First-principles data

| crystal | space group | functional | shear modulus [GPa] | Young's modulus [GPa] | Poisson ratio | density [g/cm³] | hydrostatic bulk modulus [GPa] | universal anisotropy index |
|---|---|---|---|---|---|---|---|---|
| GaAl4 | R-3m | r2SCAN meta-GGA | 26.2 | 71.2 | 0.36 | 3.65 | 84.8 | 0.16 |
| Sc6Co7Al16 | Fm-3m | r2SCAN meta-GGA | 89.9 | 220 | 0.22 | 4.30 | 131 | 0.20 |
| BaRu3Sn6 | Cmcm | r2SCAN meta-GGA | 35.8 | 92.2 | 0.29 | 8.00 | 72.6 | 1.3 |
| TiRh$_5$Zn$_2$ | I4/mmm, no. 139 | r2SCAN meta-GGA | 102 | 265 | 0.30 | 10.5 | 219 | 0.86 |